Computed values

formula, symmetry, system, functional, remark, mean tensile surface stress (τ_11 + τ_22)/2 [N/m]
C(110) slab, #227, "outermost layer half a layer of C, subsurface C", DFT-r2SCAN, -, 1.2
TaNbO4(110) slab, #12, "outermost layer O, subsurface O and Ta", DFT-r2SCAN, -, 2.2
SrNiSn3(100) slab, #107, "outermost layer SrNiSn3, subsurface SrNiSn3", DFT-r2SCAN, -, 1.6
Cu2PtO5, C2/c, "(001) surface, ending in half a plane of O over half a plane of Pt, half a plane of O and O", DFT-r2SCAN, -, 0.2
SnSb2Te4(10-14) slab, #166, "outermost layer Te, subsurface Sb", r2SCAN+rVV10, -, 0.3
shandite-type Ni3Sn2S2(10-11) slab, -, "outermost layer half a layer of NiSn, subsurface S", DFT-r2SCAN, -, -0.3
Tl2Hg3S4(20-1) slab, #15, "outermost layer S, subsurface Hg and Tl", r2SCAN+rVV10, -, 0.4
rock-salt SnTe(110) slab, -, "outermost layer half a layer of SnTe, subsurface SnTe", r2SCAN+rVV10, -, 0.0
Co2GaGe2, P-3m1, "(10-10) surface, ending in half a plane of Ga over CoGe", DFT-r2SCAN, -, 2.2
KSbS2(110) slab, #15, "outermost layer K, subsurface S", r2SCAN+rVV10, -, 0.2
Sc4GeTe4(101) slab, #12, "outermost layer Sc4GeTe4, subsurface Sc4GeTe4", r2SCAN+rVV10, -, 0.8
Ni3Sn-type Ti3In(10-10) slab, -, "outermost layer TiIn, subsurface 2 Ti", DFT-r2SCAN, -, 2.1
Ba2Ge2Te5(100) slab, #33, "outermost layer 2 Te, subsurface Ba", r2SCAN+rVV10, -, 0.0
LaPdSn, P-62m, "(10-10) surface, ending in La over Pd", DFT-r2SCAN, -, 1.2
TmZnSn2(112) slab, #129, "outermost layer Sn, subsurface Tm2Zn2Sn2", DFT-r2SCAN, -, 1.5
NbSiSb(100) slab, #129, "outermost layer half a layer of NbSiSb, subsurface NbSiSb", DFT-r2SCAN, -, 1.3
PrY3S6(001) slab, #11, "outermost layer S, subsurface YS", DFT-r2SCAN, 4f levels left out, 0.7
GeTe2(101) slab, #122, "outermost layer half a layer of Te, subsurface Te and Ge", r2SCAN+rVV10, -, 0.7
La2Pd3AuSn4(112) slab, #115, "outermost layer PdSn, subsurface La2PdAuSn2", DFT-r2SCAN, -, 1.1
Cs2HgO2(101) slab, #139, "outermost layer Cs, subsurface O", r2SCAN+rVV10, -, 0.2
NiRhAs(001) slab, #129, "outermost layer Rh, subsurface As", DFT-r2SCAN, -, 2.8
Sc2Fe3Si(10-12) slab, #194, "outermost layer Sc, subsurface 2 Fe, Sc and Fe", DFT-r2SCAN, -, 1.5
Ca3Au4, R-3, "(14-50) surface, ending in Au over Ca", DFT-r2SCAN, -, 0.7
VB3(10-14) slab, #166, "outermost layer B, subsurface V, B and B", DFT-r2SCAN, -, 2.0